Computed values

Task: estimate the r²SCAN result for Ta₅Ru₆Sn (space group P2/m).
Answer: interband imaginary permittivity ε″ at 0.5 eV 37, interband imaginary permittivity ε″ at 0.75 eV 23, interband imaginary permittivity ε″ at 1 eV 24, interband imaginary permittivity ε″ at 1.25 eV 28, interband imaginary permittivity ε″ at 1.5 eV 30 and interband imaginary permittivity ε″ at 2 eV 28

Task: estimate the r²SCAN result for Au₅Si (space group P1).
Answer: interband imaginary permittivity ε″ at 0.5 eV 45, interband imaginary permittivity ε″ at 0.75 eV 54, interband imaginary permittivity ε″ at 1 eV 46, interband imaginary permittivity ε″ at 1.25 eV 39, interband imaginary permittivity ε″ at 1.5 eV 34 and interband imaginary permittivity ε″ at 2 eV 23

Task: estimate the r²SCAN result for LaAgAl₃ (space group I-4m2).
Answer: interband imaginary permittivity ε″ at 3 eV 13 and interband imaginary permittivity ε″ at 5 eV 7.6

Q: What does r²SCAN give for Ta (space group Pm-3n)?
A: The interband imaginary permittivity ε″ at 3 eV is 18 and the interband imaginary permittivity ε″ at 5 eV is 10.

Task: estimate the r²SCAN result for HfRh3Ge2 (space group P63/mmc).
Answer: interband imaginary permittivity ε″ at 0.5 eV 37, interband imaginary permittivity ε″ at 0.75 eV 25, interband imaginary permittivity ε″ at 1 eV 27, interband imaginary permittivity ε″ at 1.25 eV 23, interband imaginary permittivity ε″ at 1.5 eV 20 and interband imaginary permittivity ε″ at 2 eV 16

Task: estimate the r²SCAN result for LaZnGa2Al (space group I-4m2).
Answer: interband imaginary permittivity ε″ at 0.5 eV 62, interband imaginary permittivity ε″ at 0.75 eV 34, interband imaginary permittivity ε″ at 1 eV 36, interband imaginary permittivity ε″ at 1.25 eV 38, interband imaginary permittivity ε″ at 1.5 eV 28 and interband imaginary permittivity ε″ at 2 eV 25

Q: What does r²SCAN give for Pd2Pt3Ga8 (space group Cmmm)?
A: The interband imaginary permittivity ε″ at 0.5 eV is 78, the interband imaginary permittivity ε″ at 0.75 eV is 55, the interband imaginary permittivity ε″ at 1 eV is 45, the interband imaginary permittivity ε″ at 1.25 eV is 30, the interband imaginary permittivity ε″ at 1.5 eV is 22 and the interband imaginary permittivity ε″ at 2 eV is 15.

Q: What does r²SCAN give for MgZrZn11 (space group C2/m)?
A: The interband imaginary permittivity ε″ at 3 eV is 27 and the interband imaginary permittivity ε″ at 5 eV is 4.6.

Q: What does r²SCAN give for ZrPt₂Ag (space group I4/mmm)?
A: The interband imaginary permittivity ε″ at 0.5 eV is 1.1, the interband imaginary permittivity ε″ at 0.75 eV is 2.7, the interband imaginary permittivity ε″ at 1 eV is 6.5, the interband imaginary permittivity ε″ at 1.25 eV is 22, the interband imaginary permittivity ε″ at 1.5 eV is 29 and the interband imaginary permittivity ε″ at 2 eV is 25.

Q: What does r²SCAN give for ScPd₂Zn₃ (space group P6/mmm)?
A: The interband imaginary permittivity ε″ at 3 eV is 13 and the interband imaginary permittivity ε″ at 5 eV is 4.4.

Task: estimate the r²SCAN+rVV10 result for Ca₂GaSbP (space group P2₁/m).
Answer: interband imaginary permittivity ε″ at 0.5 eV 2.8, interband imaginary permittivity ε″ at 0.75 eV 2.5, interband imaginary permittivity ε″ at 1 eV 2.3, interband imaginary permittivity ε″ at 1.25 eV 5.2, interband imaginary permittivity ε″ at 1.5 eV 6.4 and interband imaginary permittivity ε″ at 2 eV 9.0

Task: estimate the r²SCAN result for Au₄Zn₃ (space group R-3m).
Answer: interband imaginary permittivity ε″ at 3 eV 5.4 and interband imaginary permittivity ε″ at 5 eV 3.8

Task: estimate the r²SCAN result for HfNbZn₂ (space group P4/mmm).
Answer: interband imaginary permittivity ε″ at 3 eV 18 and interband imaginary permittivity ε″ at 5 eV 7.6

Q: What does r²SCAN give for YCuP₂ (space group Fmm2)?
A: The interband imaginary permittivity ε″ at 3 eV is 15 and the interband imaginary permittivity ε″ at 5 eV is 9.0.

Task: estimate the r²SCAN result for Zr₂MnFe (space group P4/mmm).
Answer: interband imaginary permittivity ε″ at 0.5 eV 51, interband imaginary permittivity ε″ at 0.75 eV 31, interband imaginary permittivity ε″ at 1 eV 14, interband imaginary permittivity ε″ at 1.25 eV 14, interband imaginary permittivity ε″ at 1.5 eV 14 and interband imaginary permittivity ε″ at 2 eV 12

Q: What does r²SCAN+rVV10 give for zinc monoantimonide (space group Imm2)?
A: The interband imaginary permittivity ε″ at 0.5 eV is 9.0, the interband imaginary permittivity ε″ at 0.75 eV is 11, the interband imaginary permittivity ε″ at 1 eV is 9.4, the interband imaginary permittivity ε″ at 1.25 eV is 6.4, the interband imaginary permittivity ε″ at 1.5 eV is 6.4 and the interband imaginary permittivity ε″ at 2 eV is 5.0.

Task: estimate the r²SCAN result for Zr2GaAl3 (space group R-3m).
Answer: interband imaginary permittivity ε″ at 3 eV 19 and interband imaginary permittivity ε″ at 5 eV 13

Q: What does r²SCAN+rVV10 give for Sn3Sb4 (space group R-3m)?
A: The interband imaginary permittivity ε″ at 3 eV is 5.5 and the interband imaginary permittivity ε″ at 5 eV is 3.3.

Task: estimate the r²SCAN result for SmPd₂As₂ (space group I4/mmm).
Answer: interband imaginary permittivity ε″ at 3 eV 12 and interband imaginary permittivity ε″ at 5 eV 7.3

Q: What does r²SCAN+rVV10 give for Y5IrTe4 (space group I4/mmm)?
A: The interband imaginary permittivity ε″ at 0.5 eV is 24, the interband imaginary permittivity ε″ at 0.75 eV is 16, the interband imaginary permittivity ε″ at 1 eV is 12, the interband imaginary permittivity ε″ at 1.25 eV is 6.0, the interband imaginary permittivity ε″ at 1.5 eV is 3.5 and the interband imaginary permittivity ε″ at 2 eV is 3.7.

Task: estimate the r²SCAN+rVV10 result for KAg3Br6 (space group Cmmm).
Answer: interband imaginary permittivity ε″ at 3 eV 0.68 and interband imaginary permittivity ε″ at 5 eV 1.3

Task: estimate the r²SCAN result for SrCaRhP (space group Amm2).
Answer: interband imaginary permittivity ε″ at 3 eV 8.9 and interband imaginary permittivity ε″ at 5 eV 5.0

Q: What does r²SCAN give for BaCa₃Cu (space group Pm-3m)?
A: The interband imaginary permittivity ε″ at 0.5 eV is 28, the interband imaginary permittivity ε″ at 0.75 eV is 40, the interband imaginary permittivity ε″ at 1 eV is 32, the interband imaginary permittivity ε″ at 1.25 eV is 20, the interband imaginary permittivity ε″ at 1.5 eV is 12 and the interband imaginary permittivity ε″ at 2 eV is 6.3.

Task: estimate the r²SCAN result for HfAgB (space group Cmcm).
Answer: interband imaginary permittivity ε″ at 3 eV 14 and interband imaginary permittivity ε″ at 5 eV 6.9

Task: estimate the r²SCAN result for ScPt₉Sn₂ (space group P4/mmm).
Answer: interband imaginary permittivity ε″ at 3 eV 18 and interband imaginary permittivity ε″ at 5 eV 8.4

Q: What does r²SCAN+rVV10 give for Ba3LaSe4 (space group Cmmm)?
A: The interband imaginary permittivity ε″ at 0.5 eV is 0.34, the interband imaginary permittivity ε″ at 0.75 eV is 1.2, the interband imaginary permittivity ε″ at 1 eV is 0.46, the interband imaginary permittivity ε″ at 1.25 eV is 1.0, the interband imaginary permittivity ε″ at 1.5 eV is 1.0 and the interband imaginary permittivity ε″ at 2 eV is 0.29.

Task: estimate the r²SCAN result for LaZrCo (space group P4/nmm).
Answer: interband imaginary permittivity ε″ at 0.5 eV 41, interband imaginary permittivity ε″ at 0.75 eV 24, interband imaginary permittivity ε″ at 1 eV 20, interband imaginary permittivity ε″ at 1.25 eV 21, interband imaginary permittivity ε″ at 1.5 eV 27 and interband imaginary permittivity ε″ at 2 eV 24

Task: estimate the r²SCAN result for Ta₄W (space group I4/m).
Answer: interband imaginary permittivity ε″ at 3 eV 17 and interband imaginary permittivity ε″ at 5 eV 16

Task: estimate the r²SCAN result for lanthanum aluminum germanide (space group P-6m2).
Answer: interband imaginary permittivity ε″ at 3 eV 13 and interband imaginary permittivity ε″ at 5 eV 9.8

Task: estimate the r²SCAN result for NbFe₄Si₂ (space group P4₂/mnm).
Answer: interband imaginary permittivity ε″ at 0.5 eV 68, interband imaginary permittivity ε″ at 0.75 eV 45, interband imaginary permittivity ε″ at 1 eV 37, interband imaginary permittivity ε″ at 1.25 eV 32, interband imaginary permittivity ε″ at 1.5 eV 29 and interband imaginary permittivity ε″ at 2 eV 24

Task: estimate the r²SCAN result for Sr₂Ag₃Sn₄Ge (space group P-4m2).
Answer: interband imaginary permittivity ε″ at 0.5 eV 87, interband imaginary permittivity ε″ at 0.75 eV 40, interband imaginary permittivity ε″ at 1 eV 23, interband imaginary permittivity ε″ at 1.25 eV 16, interband imaginary permittivity ε″ at 1.5 eV 14 and interband imaginary permittivity ε″ at 2 eV 15

Task: estimate the r²SCAN result for Hf₄NiN₂ (space group Cmcm).
Answer: interband imaginary permittivity ε″ at 0.5 eV 47, interband imaginary permittivity ε″ at 0.75 eV 43, interband imaginary permittivity ε″ at 1 eV 25, interband imaginary permittivity ε″ at 1.25 eV 18, interband imaginary permittivity ε″ at 1.5 eV 17 and interband imaginary permittivity ε″ at 2 eV 12